Computed values

Formula  Space group  System  Functional  Remark  Result
amorphous MoO3 with 4.1 OH/nm² (model of the native oxide on Mo)  -  tetrakis(dimethylamido)molybdenum adsorbed, A = 1.46 nm² per cell  transition-state theory on r2SCAN+rVV10  not checked against measurements; one patch of a glass that a learned potential made  Arrhenius activation energy of molecular desorption at 250 °C 3.36 eV; log10 of the prefactor of molecular desorption in s⁻¹ at 250 °C 19.7; log10 of the molecular desorption rate constant in s⁻¹ at 150 °C -20.3; log10 of the molecular desorption rate constant in s⁻¹ at 250 °C -12.7; log10 of the molecular desorption rate constant in s⁻¹ at 350 °C -7.5; log10 of the molecular desorption rate constant in s⁻¹ at 450 °C -3.7
α-cristobalite SiO2(101) with 4.9 single silanols per nm²  -  reaction O-Hf(NEtMe)3* + N2H4 → O-Hf(NEtMe)2(NHNH2)* + HNEtMe (co-reactant's ligand exchange; following O-H* + Hf(NEtMe)4 → O-Hf(NEtMe)3* + HNEtMe; the grafted Hf is bonded to one O and one OH of the surface), 1.63 nm² cell  RPBE//r2SCAN+rVV10  r2SCAN+rVV10 missed its lab check on barriers; a barrierless path may exist; a higher saddle may lie on the way; a lower path may exist; other bonds change too  reverse barrier height with respect to the products in their adsorbed state 1.44 eV
hexagonal La2O3  -  Ge–vacancy defect pair (Ge_La–v_O), lowest-energy configuration for each charge state  HSE  not checked against measurements  change in charged-state formation energy at E_F = VBM, q = +3, hydrostatic ΔV/V = -1.5% 36 meV; change in charged-state formation energy at E_F = VBM, q = +3, hydrostatic ΔV/V = +1.5% -56 meV; strain-induced shift in formation energy under -2% in-plane biaxial strain on (001), q = +3, E_F = E_VBM -323 meV; strain-induced shift in formation energy under +2% in-plane biaxial strain on (001), q = +3, E_F = E_VBM 434 meV; change in defect formation energy at -1% strain under uniaxial stress along [100] for charge state +3, most favorable orientation, Fermi level at the VBM 25 meV; change in defect formation energy at +1% strain under uniaxial stress along [100] for charge state +3, most favorable orientation, Fermi level at the VBM -4 meV
rock-salt TaC(001) / bcc Mo(110) junction  -  written bottom/top, 5:7 surface unit cells matched, mismatch strain up to 0.6%, each crystal twisted by 9° from the previous one (close-packed rows)  r2SCAN + Landauer transport  this method missed its lab check on sharp joins of pure metals; an idealized interface  areal resistance 1.55 fΩ m²; average electron backscattering probability at the interface for incidence from the lower TaC 57.0 %; electron reflection coefficient R (mean), top Mo side incidence 65.9 %; area-normalized Landauer conductance 0.3956 ×10¹⁵ S/m²
neutral Sc atom interacting with a neutral Tc atom in vacuum  -  lowest-lying state found, unrestricted orbitals  scalar-relativistic MP2  unlike r2SCAN's  net number of unpaired electrons at 0.4 Å 2; net number of unpaired electrons at 1.6 Å 0.00; net number of unpaired electrons at 2 Å 0.00
the reaction SiCH2CHCH2* → CH2CHCH2* + Si* on Ni/Si-terminated NiSi(111)  -  -  harmonic transition-state theory on r2SCAN+rVV10//rev-vdW-DF2  the same calculation in rev-vdW-DF2 missed its lab check on barriers  log10 of the reverse reaction rate per site in s⁻¹ at unit coverages and 300 °C 2.9
an O vacancy holding one H in amorphous InGaZnO4  -  mean over 4 sites with 1 In + 1 Ga + 2 Zn around the site  HSE  a learned potential made the glass; not checked against measurements  reaction energy (eV/H) for vacancy filling from gaseous H2, empty q = 0, filled q = +1, Fermi level pinned at the CBM, negative = favorable -0.77 eV
β-Si3N4(0001) terminated with 6.0 NH2 and 6.0 NH groups per nm²  -  reaction N-H* + SiHCl3 → N-SiCl3* + H2 (first ligand exchange), in-plane supercell area of 1.50 nm²  RPBE//r2SCAN+rVV10  r2SCAN+rVV10 missed its lab check on barriers  forward barrier from the adsorbed state 1.37 eV; transition-state energy relative to the separated reactants 1.79 eV; back-reaction barrier from the surface-bound products 2.06 eV; overall energy barrier including desorption (largest rise from any state to a subsequent one) 1.79 eV
a shorted capacitor of wurtzite AlN (0001) between Ni-ended NiSi2(001) electrodes  -  8 cation planes thick, fluorite-type NiSi2 strained to fit the film, abrupt single-domain model  r2SCAN+rVV10  not checked against measurements  avg. out-of-plane polar cation–anion offset (bulk) 0.59 Å
polar orthorhombic (Pca21) HfO2  -  (011) film at -3% biaxial strain, uniform polarization reversal through the tetragonal structure  r²SCAN  the same calculation in r2SCAN+rVV10 missed its lab check; real films switch at far lower fields  forward intrinsic coercive field (maximum-slope estimate from the switching path) 17.7 MV/cm; intrinsic coercive field for backward switching, from the steepest slope of the energy path 17.8 MV/cm
Ru  P63/mmc, #194  vacancy-mediated Li diffusion, Ru-site substitutional–vacancy pair, vacancy also on the Ru site  PBEsol on r2SCAN geometries  the same calculation in r2SCAN missed its lab check on differences between solutes  E_a for diffusion, equilibrium c_v 4.83 eV; diffusion activation energy at constant vacancy concentration 1.79 eV
gaseous SbEt3  -  name: triethylantimony  ωB97M-V without VV10//ωB97X-D3(BJ)  not checked against measurements  mean static electronic polarizability volume α′ 18.0 Å^3